DFT results

crystal  space group  theory  enthalpy of mixing ΔH_mix from the Cc end members GaAlTe3 and GaAlSe3 [meV/atom]
Ga2Al2Te3Se3  P1, No. 1  GGA-PBEsol  24.07